Computed values

Ca2AcUO6 (R3) | r2SCAN+U | U–O nearest-neighbor distance 2.17 Å | Ca–O nearest-neighbor distance 2.30 Å | Ac–O nearest-neighbor distance 2.44 Å
CsAgZrS3 (P21/m) | r2SCAN+rVV10 | Ag–S nearest-neighbor distance 2.49 Å | Zr–S nearest-neighbor distance 2.52 Å | Cs–S nearest-neighbor distance 3.44 Å
C22H18F4I2N2S2 (P-1) | r2SCAN+rVV10 | C–I nearest-neighbor distance 2.08 Å
Sc6RhAl2 (P-62m) | r2SCAN meta-GGA | Sc–Rh nearest-neighbor distance 2.65 Å | Sc–Al nearest-neighbor distance 3.01 Å
CsAlP2Se2S5 (C2) | r2SCAN+rVV10 | P–S nearest-neighbor distance 2.02 Å | P–Se nearest-neighbor distance 2.18 Å | Al–S nearest-neighbor distance 2.43 Å | Cs–S nearest-neighbor distance 3.54 Å
KMg3Pd(AsO4)3 (C2/c) | r2SCAN meta-GGA | As–O nearest-neighbor distance 1.67 Å | Pd–O nearest-neighbor distance 2.02 Å | Mg–O nearest-neighbor distance 2.03 Å | K–O nearest-neighbor distance 2.66 Å
Hf3Ti2Zn (Cmmm) | r2SCAN meta-GGA | Hf–Zn nearest-neighbor distance 2.92 Å | Hf–Ti nearest-neighbor distance 2.94 Å
YNi3Zn2 (Cmmm) | r2SCAN meta-GGA | Ni–Ni nearest-neighbor distance 2.43 Å | Ni–Zn nearest-neighbor distance 2.47 Å | Y–Ni nearest-neighbor distance 2.87 Å
RbAsCl6 (F-43m) | r2SCAN+rVV10 | As–Cl nearest-neighbor distance 2.26 Å | Rb–Cl nearest-neighbor distance 3.45 Å
TaCu3Po4 (P-43m) | r2SCAN+rVV10 | Cu–Po nearest-neighbor distance 2.66 Å | Ta–Po nearest-neighbor distance 2.75 Å
VZn (P21/m) | r2SCAN meta-GGA | V–V nearest-neighbor distance 2.43 Å | Zn–Zn nearest-neighbor distance 2.56 Å | V–Zn nearest-neighbor distance 2.61 Å
Sc5TeSe5 (C2/m) | r2SCAN meta-GGA | Sc–Se nearest-neighbor distance 2.66 Å | Sc–Te nearest-neighbor distance 2.77 Å